compound	case	theory	remark	infrared band strength per cell for out-of-plane polarisation [km/mol]
α-cristobalite SiO2(101) slab bearing 4.9 single silanols (≡Si-OH) per square nanometer of surface	band of the symmetric O-H stretch of hydrogen-bonded OH2 bonded to La (one mode per cell) at the reacting site before the step La-O-H* + HfCl4 → La-O-HfCl3* + HCl (earlier: LaCp3 binds at O-H and loses Cp as CpH, then H2O replaces the grafted group's Cp with OH, releasing CpH (twice)), simulation cell of 1.6 nm²	DFT-PBEsol	not checked against measurements; other bonds also changed, which the equation doesn't show	91
bare Si(100), with buckled dimers (p(2×2))	band of the antisymmetric N-C stretch of CH3 bonded to N (mixed with the rock of CH3 bonded to N; the 2nd highest in wavenumber of 3 such; one mode per cell) at the reacting site after the step HfCp(NMe2)3 → Hf(C5H5)(NMe2)2* + NMe2*, 1.2 nm² cell	DFT-PBEsol	not checked against measurements; the product may have lower forms	10
β-Si3N4(10-10) with 4.5 NH2 and 4.5 NH per nm²	band of the N-H stretch of hydrogen-bonded NH bonded to Hf and Si (one mode per cell) at the reacting site after the step N-H* + HfCl4 → N-HfCl3* + HCl, 1.3 nm² cell	rev-vdW-DF2	not checked against measurements; the product may have lower forms	0.7